DFT results

Compound & Space group & Case & Functional & Remark & Result \\
\hline
tetragonal CaSO$_{4}$ & I4$_{1}$/a, no. 88 & - & DFT-r2SCAN & - & net moment 0.00 μB per atom \\
Si: the Si(001) surface with 1 As, 2 P and 2 H added, structure 4b1b35 & - & - & our DFT code (PBEsol) & - & energy from the start -2.41 eV \\
SnS doped to 10^19.05 cm⁻³ with sodium and grown at 350 °C with the anion chemical potential a fraction 1 of the way from the anion-poor to the anion-rich limit & - & - & VASP (PBEsol with hybrid band edges) & in holes, at the solubility limit & log10 of the doping limit per cm³ 19.86 \\
Tl2CuGaS3 & Cm & - & HSE06+D3 & - & net moment 0.00 μB per atom \\
monoclinic Pd$_{2}$Pt$_{3}$Ga & C2/m, no. 12 & - & DFT-r2SCAN & - & density 16.05 g/cm³; energy above competing phases 47 meV/atom; cohesive energy 4.97 eV/atom; states at Fermi level 0.89 per eV per atom \\
cubic LiAlS$_{2}$ & F$\bar{4}$3m, no. 216 & - & DFT-r2SCAN & - & net moment 0.00 μB per atom \\
TaAs & P-6m2 & (11-20) surface & r²SCAN+rVV10 & - & surface energy 2.41 J/m² \\
Ge: germanium with 2 N and 1 Si added, in charge state +2, structure a2e41a & - & - & our DFT code (PBEsol) & - & energy from the start -3.57 eV \\